1. C29H33BNO2P (P1): r²SCAN+rVV10 volume 9.2 Å³ per atom
2. orthorhombic BS3Sc4 (No. 65): r2SCAN volume 17.2 Å³ per atom